| crystal | space group | method | P K-edge XLD [Mb] | Bethe-Salpeter exciton binding energy E_b of the first P 1s absorption peak [eV] |
|---|---|---|---|---|
| PHF4 | P21/c | BSE on r²SCAN | 1.17 | 6.5 |
| rhombohedral PF3 | R3m, No. 160 | BSE on r²SCAN | 0.61 | 7.6 |